Simulation summary

At the DFT-PBEsol level, diffusion of the pair of substitutional P and a vacancy on Si sites in bulk tetragonal WSi2 (remark: the same calculation in r2SCAN missed its lab check) shows a migration activation energy of 0.96 eV.
According to r2SCAN+rVV10, a bilayer of WSiGeN4 (N-Si-N-W-N-Ge-N from the bottom) on MoSi2N4 in AbBcBbA CaAbAaC stacking (stacking sequence read from the bottom up, capital letters denote anions, lattice-matched by strain) (remark: not checked against measurements) has a valence band edge Ev at the zone centre relative to the vacuum above the top surface of -5.692 eV, a proportion of the valence-band-edge state localised in layer 1 from the bottom of 2 %, a proportion of the valence-band-edge state localised in layer 2 from the bottom of 98 %, a conduction band minimum at K relative to the top vacuum level of -4.383 eV, a CBM weight on layer 1 from the bottom of 100 % and a CBM weight on layer 2 from the bottom of 0.00 %.
At the TASK on r2SCAN+rVV10 geometries level, a slab of Pca2_1 Hf₀.₅Zr₀.₅O₂(111) in contact on both sides with the (111) surface of short-circuited platinum electrodes (6 cation planes thick, ordered alloy, fcc Pt strained to fit the film, abrupt single-domain model, polarization counted from cubic fluorite, with 1/2 N added for each outermost cation at its top interface, polarized toward the top interface) (remark: not checked against measurements; an electrode reconstructed; an electrode reconstructed in the reference capacitor) shows a change in electron barrier height at the top interface relative to the stoichiometric interface of -0.34 eV.
According to DFT-PBEsol, m-phase ZrO₂ (P21/c) containing barium at 3.12% and molybdenum at 3.12% of all cations (zero stress, one Zr₃₀BaMoO₆₄ special quasirandom structure (SQS)) (remark: not checked against measurements) has a mean high-frequency relative permittivity of 5.48.
According to binary-encounter-Bethe (BEB) theory on G0W0 levels//ωB97X-D3(BJ), gaseous GaMe2(O2CH) (name: (formato)dimethylgallium) (remark: not checked against measurements) has a 100 eV total electron ionisation (EI) cross-section of 14.2 Å², a 200 eV total electron ionisation (EI) cross-section of 11.9 Å², a 500 eV total electron ionisation (EI) cross-section of 7.39 Å² and a 1000 eV total electron ionisation (EI) cross-section of 4.63 Å².
At the DFT-r2SCAN level, GaAlAs₂ (space group P-4m2) with 12.5% of the Al atoms replaced by Si (1.4×10²¹ cm⁻³) (ordered alloy, periodically repeated neutral dopants, lattice constants fixed at the undoped r2SCAN values, no SOC) (remark: the same calculation in HSE06 missed its lab check) shows a computed band-gap change ΔEg for jellium electron doping of the pure host to the same carrier concentration of -0.006 eV.
According to DFT-PBEsol, a single Ag adatom on the Ru(101̄0) surface has a nearest-neighbor Ru distance at the lowest-energy site of 2.73 angstrom, a height above the topmost atom of the clean surface at the most stable adsorption site of 1.70 angstrom, a Bader partial charge at the energetically preferred site of -0.01 e and an absolute value of the Hirshfeld-projected spin moment on the adatom, most stable site of 0.00 Bohr magnetons.
At the LC-ωPBE-D3(BJ)/SMD//B3LYP-D4 level, Si–O bond cleavage at SiF₂-O in the SiF₂O(SiH₂O) ring (a cluster model of strained SiO₂) by H₃PO₄ in aqueous solution (3 additional explicit water molecules, 1 M etchant, associative mechanism) (remark: this method missed its lab check) shows a free energy ΔG of the fourth reaction intermediate referenced to infinitely separated reactants (adduct, 25 °C) of -27.0 kJ/mol, a G_rel of the 5th TS (Si-O bond scission, T = 25 °C, referenced to separated reactants) of -20.2 kJ/mol and a ΔGPC relative to isolated reactants (T = 25 °C) of -99.5 kJ/mol.
According to r2SCAN+rVV10 on rev-vdW-DF2 geometries, an ordered monolayer of the phosphonic acid C6H7O3P (R-PO(OH)2 → RPO3H* + H*, R = phenyl, H* on a surface anion) on bare Ga₂O₃(010) in its β phase (packing density 1.46 molecules/nm², 1 per supercell) (remark: this kind of calculation missed its lab check; such changes were mostly too negative; protons moved, so the layer isn't quite the equation's product) has a ΔWF upon coating (vacuum-level offset, band bending not included) of 0.75 eV.
According to r2SCAN on HSE06 geometries, Li on Zn's site next to Mg on Zn's site in InGaZnO4 (P2/m) (Ga and Zn ordered in rows, charge 0, spin 1/2, about C1 symmetry, nucleus: Ga with 5 O at 1.87 to 2.11 Å, 1.91 Å from the atom with the most spin) has a site spin magnetisation (Voronoi-cell integration) of -0.011 electrons.
At the HSE06 on r2SCAN geometries level, a Zn atom (bonded to 4 O at 1.94 to 2.08 Å) in amorphous 1:3:6 indium-gallium-zinc oxide (quenched, defect-free, sample ID 7) (remark: such values missed their lab check; a learned potential made the glass) shows a ⁶⁷Zn NMR quadrupolar coupling parameter C_Q of 19.0 MHz.
According to HSE06-D3(BJ)//r2SCAN+rVV10, the reaction Cl* + H* → HCl(g) (recombinative desorption) at two top atoms that face each other across a trough (In-Cl and As-H) on otherwise clean (110)-oriented InAs surface (1.57 nm² slab cell) (remark: r2SCAN+rVV10 missed its lab check on barriers) has an activation energy of 0.51 eV, a reverse activation barrier measured from the adsorbed final state of 0.03 eV and an effective energy barrier including the desorption step (largest climb from any state to any later state) of 1.06 eV.
According to DFT-HSE06, interstitial Pd in CaF2 (Fm-3m) (remark: a lower state may be missing; a further charge may be stable; the carriers may be the host's own; a charge may not be stable; this method missed its lab check) has a highest stable charge q of 3 e.
At the r2SCAN+rVV10 level, rutile TiO2 with 2 Y for Ti and 1 O vacancy in 8 formula units (lowest arrangement found, (101) film clamped to the lattice of IrO2, space group P1, the ideal rutile cell's axes) (remark: not checked against measurements; the rutile cell is partly reconstructed; the film keeps a shear from its dopants' order) shows a lattice parameter along the a axis of 4.662 angstrom, a b of 4.482 angstrom and a c lattice parameter of 3.218 angstrom.
According to DFT-HSE06, Pt on Zr's site in monoclinic ZrO2 (P21/c) (charge +1, spin 1/2, about C1 symmetry) has a total spin population on the O atoms of 0.74 electrons, a total spin population on the Pt atoms of 0.27 electrons and a total spin population on the Zr atoms of -0.01 electrons.
According to LC-ωPBE-D3(BJ)/SMD//B3LYP-D4, the aqueous-phase hydrolysis of the Si-N linkage by H₃O⁺ in the SiF₃-N(CH₃)SiH₃ cluster representing SiCN (3 additional explicit water molecules, 1 M etchant, associative mechanism) (remark: this method missed its lab check; the change with temperature is unreliable; ωB97M-V's Si-N barriers are far below those from measured etch rates) has a log10 of the per-bond transition state theory rate in s⁻¹ at 80 °C in 1 M etchant of 2.3 and a log10 of the per-bond transition state theory rate in s⁻¹ at 160 °C in 1 M etchant of 2.3.
At the DFT-HSE06 level, V_Ga near the interface of Si₃N₄ on the polar faces of Al₀.₂₅Ga₀.₇₅N (3.2 Å into the Al₀.₂₅Ga₀.₇₅N from interface 1, the metal face, (0001), of Al₀.₂₅Ga₀.₇₅N against Si₃N₄, site bonded to 4 N) (remark: one site in one model; a metastable level; the defect moves or rebonds away from this site; includes a wider rearrangement of the stack; a broken-symmetry spin state; this method missed its lab check; includes rebonding) shows a vertical transition level relative to the valence band maximum of Al₀.₂₅Ga₀.₇₅N, q = +2 → +1 of 1.96 eV, a reorganization energy in the final charge state, q = +2 → +1 of 1.07 eV and a mass-weighted displacement ΔQ between charge states +2 and +1 of 11.7 amu^½ Å.
At the LAK on r2SCAN geometries level, a Zn atom (neighbours O at 1.87, 1.90, 2.02 and 2.23 Å; nearest metal Zn at 2.86 Å; 2.55 Å from the defect) at an O vacancy (charge +2; the missing O was bonded to 1 In and 3 Zn; nearest metals Zn at 1.8 Å, In at 2.5 Å, Zn at 2.5 Å, Zn at 2.6 Å and In at 3.3 Å) in a-InZnO (In:Zn = 1:2) (remark: such values missed their lab check; a learned potential made the glass; includes a lasting rearrangement of the glass; the sign means little, as η is near 1) shows a ⁶⁷Zn NMR quadrupolar coupling parameter C_Q of -34.2 MHz and an electric field gradient asymmetry parameter of 0.98.
At the RPBE//rev-vdW-DF2 level, the reaction CH3CH2I* → CH2CH2I* + H* on Rh(111) precovered with 2.5 Me-amd per nm² (1.57 nm² cell, Me-amd: N,N'-dimethylacetamidinate) (remark: a reactant or product has no intact minimum; the clean surface's cell may differ in width) shows a change in transition-state energy from the clean surface, with both energies relative to the gas of 1.57 eV.
At the PBE0-D3(BJ)//ωB97X-D3(BJ) level, the protolysis of Rh(EtCp)(CO)2 with N₂H₄ in the gas phase, yielding Rh(NH₂NH)(CO)₂ + EtCpH (EtCpH: 1-ethylcyclopentadiene) (remark: the same calculation in ωB97M-V missed its lab check on transition metals' reaction enthalpies) shows an enthalpy change of the reaction at 298 K of 90.5 kJ/mol.
At the DFT-PBEsol level, the band of the bend of OH bonded to Hf and Si (one mode per cell) at the reacting site after the step O-HfCl(OH)2* + H2O → O-Hf(OH)3* + HCl (earlier: HfCl4 binds at O-H and loses Cl as HCl, then H2O replaces the grafted group's Cl with OH, releasing HCl (twice)) on hydroxylated (101) face of α-cristobalite SiO₂ with 4.9 OH nm⁻² present as single silanols (lateral cell size 1.6 nm²) (remark: not checked against measurements; the product may have lower forms) shows an infrared intensity I⊥ (per cell, field perpendicular to the surface plane) of 27 km/mol.
According to PBE0-D4//rev-vdW-DF2, solid Sr(C13H25N2)2 (C13H25N2 has SMILES CC(=CC(C)=NC(C)(C)C)[N-]C(C)(C)C) (P21/c molecular crystal with 4 formula units in the primitive unit cell) (remark: the same calculation in rev-vdW-DF2 missed its lab check on differences between like compounds) has a sublimation energy excluding zero-point and thermal contributions of 119.9 kJ/mol, a heat of sublimation at 298 K (approximated as static energy − 2RT) of 114.9 kJ/mol and a dispersion component (D4) of the static energy of sublimation of 148.7 kJ/mol.
At the rev-vdW-DF2 level, an ordered monolayer of the amine C12H27N (R-NH2 → RNH2*, R = dodecyl) on bare rutile GeO2(110) (4.2 molecules per nm², 3 per cell) (remark: this kind of calculation missed its lab check; sensitive to the slab's thickness; such changes were mostly too negative; not every molecule is bonded to the surface) shows a ΔWF upon coating (vacuum-level offset, band bending not included) of -2.91 eV.
According to B3LYP-D4/C-PCM, the second transition state (TS2) in the mechanism by which HF cleaves the Si–Ge bond of Si(GeH₃)(OH)F-GeH₃ (a cluster representing SiGe) in water (3 further explicit waters, etchant at 1 mol/L, associative path; at this point: Si-Ge breaks) has a Si-Ge bond distance (bond to the leaving group) of 3.361 angstrom and an imaginary frequency magnitude of 67 1/cm.
According to DFT-r2SCAN, Ti_Hf-In_Hf in monoclinic hafnia (most stable configuration of each charge state) (remark: not checked against measurements) has a relaxation volume of the defect with charge -1, electron chemical potential at the VBM of -0.2 Å³, a ΔV_rel (q = -1, EF = EC) of -1.1 Å³, a sensitivity of the defect formation energy to biaxial tensile strain in the (001) plane, charge state -1, electron chemical potential at the VBM of 35 meV/% and a ∂E_form/∂ε for [100] uniaxial loading with free lateral relaxation, tensile strain positive, charge -1, Fermi energy at the VBM of -33 meV/%.
At the optB88-vdW on rev-vdW-DF2 geometries level, an ordered monolayer of the phosphonic acid C10H6F17O3P (R-PO(OH)2 → RPO3H* + ½ H2, R = 1H,1H,2H,2H-perfluorodecyl) on bare WC(0001), ending in W (remark: not checked against measurements; a small difference, which magnifies errors) shows a ΔE_rxn per additional molecule for a coverage change from 2.28 to 2.73 nm⁻² (exothermic if negative) of -4.2 eV and a ΔE_rxn per additional molecule for a coverage change from 2.73 to 3.42 nm⁻² (exothermic if negative) of -4.6 eV.
At the r2SCAN+rVV10 level, Sn-doped rocksalt Zn₀.₆₇Mg₀.₃₃O with Sn on 4.17% of cation sites and charge-compensating cation vacancies on 4.17% (zero stress, one Zn₂₈Mg₁₆Sn₂O₄₈ special quasirandom structure (SQS)) (remark: this method missed its lab check) shows an energy relative to the wurtzite phase of -46.2 meV per formula unit.
According to DFT-r2SCAN, Nᵢ-In_Ga in wurtzite gallium(III) nitride (M_tot = 1 μ_B at q = 0, M_tot = 0 μ_B at q = -1) (remark: the pair isn't bound at some charges; such values missed their lab check) has a lattice relaxation energy in charge state 0, starting from the relaxed structure of charge state -1 of 0.79 eV, a SHR in charge state 0, from the geometry of charge state -1 of 23, an effective phonon frequency ħΩ for charge state 0 in the 0/-1 configuration coordinate diagram of 31 meV, a lattice relaxation energy in charge state -1, starting from the relaxed structure of charge state 0 of 0.80 eV, a SHR in charge state -1, from the geometry of charge state 0 of 20 and an effective phonon frequency ħΩ for charge state -1 in the 0/-1 configuration coordinate diagram of 35 meV.
At the DFT-r2SCAN level, an O atom (bonded to 3 In and 1 Zn; 3.60 Å from the defect) at an O vacancy holding one H (charge +1; as H on metal; the missing O was bonded to 3 In and 1 Zn; nearest metals In at 2.0 Å, In at 2.3 Å, Zn at 2.6 Å, In at 2.7 Å and In at 3.6 Å) in a-InZnO (In:Zn = 1:3) (remark: not checked against measurements; a learned potential made the glass; without the cell's charged background, about 0.2 eV higher per unit of positive charge; with the core hole its sign may differ) shows an initial-state O 1s core-level shift (CLS) from the mean O binding energy in the defect-free film of 0.12 eV and a ΔEB(O 1s, initial state) with respect to the same site in the defect-free cell of 0.03 eV.
According to HISS, hydrogen interstitial defect in a-In-Hf-O, In/Hf = 5/1 (mean of the values at the individual sites) (remark: a learned potential made the glass; not checked against measurements; in r2SCAN it would probably ionise first at some sites) has an easiest single-hop barrier for hydrogen migration among the metal cations, charge state -1 of 0.94 eV.
According to r2SCAN+rVV10, a loss peak (mostly the antisymmetric deformation of CH3 bonded to Si) in the infrared difference spectrum (after less before, reacting groups only, field normal to the surface, 20 cm-1 line width) of the step Cl* + SiMe3* → SiMe3Cl (earlier: SiMe3Cl dissociates at its bond to Cl) on bare Ir(111) surface (lateral cell size 1.0 nm²) (remark: such values missed their lab check in r2SCAN+rVV10; the product may have lower forms) has a harm. freq. of 1430 1/cm.
At the LAK on r2SCAN geometries level, an O atom (bonded to 3 Ga; 3.79 Å from the defect) at an O vacancy (charge +2; the missing O was bonded to 3 Ga; nearest metals Ga at 2.0 Å, Ga at 2.1 Å, Ga at 2.7 Å, Ga at 2.9 Å and Ga at 3.3 Å) in a-GaZnO (Ga:Zn = 5:1) (remark: such values missed their lab check; a learned potential made the glass; includes a lasting rearrangement of the glass) shows a ¹⁷O quadrupole coupling C_Q (eQV_zz/h) of -4.64 MHz.